α-Cr₂O₃(0001)/trigonal MgAl₂C₂(0001) / r²SCAN+rVV10 with HSE06 band edges / valence offset (film less substrate) -2.93 eV / conduction offset (film less substrate) -0.91 eV